Computed values

[HISS] tetragonal LaCoGe3 [#107]: average DOS within approximately ±0.2 eV of the Fermi level = 0.243 states/eV per atom
[mBEEF] tetragonal FeRuPt4Ni4 [#99]: average DOS within approximately ±0.2 eV of the Fermi level = 0.905 states/eV per atom, electron spin polarization in an energy window around E_F = -42.60 %, highest spin moment of any atom = 3.101 μB
[r2SCAN+rVV10] monoclinic TaSn2S2Se4 [#12], applied [010]–[100] shear of +2.25%: average DOS within approximately ±0.2 eV of the Fermi level = 0.184 states/eV per atom
[r2SCAN+D3(BJ)] trigonal Ge3S5Te [#156]: average DOS within approximately ±0.2 eV of the Fermi level = 0.245 states/eV per atom
[BEEF-vdW] tetragonal Rh8Co [#139], at 4 gigapascals: average DOS within approximately ±0.2 eV of the Fermi level = 1.538 states/eV per atom, electron spin polarization in an energy window around E_F = 12.50 %, highest spin moment of any atom = 1.498 μB
[rVV10] Mn2Rh3Ge [P-3m1], at 6 GPa: average DOS within approximately ±0.2 eV of the Fermi level = 0.294 states/eV per atom, electron spin polarization in an energy window around E_F = 68.97 %, highest spin moment of any atom = 3.585 μB
[WC] Mn2Co4SiGe [P4/mmm]: average DOS within approximately ±0.2 eV of the Fermi level = 0.312 states/eV per atom, electron spin polarization in an energy window around E_F = 97.46 %, highest spin moment of any atom = 2.972 μB
[r2SCAN meta-GGA] tetragonal Ba2Cu2AsSbF2 [#99], +2.4% (001) biaxial strain, out-of-plane dimension fixed: average DOS within approximately ±0.2 eV of the Fermi level = 0.356 states/eV per atom, average in-plane normal stress (+ tensile, − compressive) = 3.024 GPa